{"compound": "Zr3N4", "space_group": "Fd-3m", "method": "HSE06@PBE", "calculated lowest direct bandgap [eV]": 1.979, "experiment": "Zr3N4 (cubic (c-Zr3N4), I-43d): band gap = 1.6 eV"}
{"compound": "wolframite-type ScTaO4", "method": "GW (G0W0 from HSE06)", "calculated lowest direct bandgap [eV]": 6.487}
{"compound": "CeNF", "space_group": "R-3m", "system": "+1.8% shear strain between [1-100] and [0001]", "method": "hybrid DFT (HSE06)", "calculated lowest direct bandgap [eV]": 2.257, "strain energy E_s [meV per atom]": 1.061, "shearing stress [GPa]": 1.331}
{"compound": "Bi2S3", "space_group": "Pccn", "method": "DFT (r2SCAN)", "calculated lowest direct bandgap [eV]": 1.951, "experiment": "Bi2S3 (Pnma): smallest direct gap = 1.7 eV (electrodeposited film)"}
{"compound": "COS", "space_group": "R3m", "system": "+2% biaxial strain in the (10-10) plane, other dimensions held", "method": "rVV10", "calculated lowest direct bandgap [eV]": 4.632}
{"compound": "NaAuS2", "space_group": "Cmcm", "method": "PBE0", "calculated lowest direct bandgap [eV]": 2.551}
{"compound": "SrCu3InSe4", "space_group": "Ama2", "system": "on the lattice of SrCu3InS4", "method": "PBE0", "calculated lowest direct bandgap [eV]": 2.723}
{"compound": "Ag4La3SbO4S4", "space_group": "I4mm", "method": "hybrid DFT (HSE06)", "calculated lowest direct bandgap [eV]": 2.804}
{"compound": "NaF5", "space_group": "I41/amd", "method": "DFT (r2SCAN)", "calculated lowest direct bandgap [eV]": 1.308}
{"compound": "ScGa3C3", "space_group": "P63/mmc", "method": "GW (G0W0 from HSE06)", "calculated lowest direct bandgap [eV]": 2.625}
{"compound": "GaAlPAs", "space_group": "P3m1", "system": "+3% biaxial strain in the (0001) plane, other dimensions held", "method": "hybrid DFT (HSE06)", "calculated lowest direct bandgap [eV]": 1.586, "hole effective mass m_h* harmonically averaged over directions [m_0]": 0.235}
{"compound": "InGaMgS4", "space_group": "R3m", "method": "DFT (r2SCAN)", "calculated lowest direct bandgap [eV]": 1.342}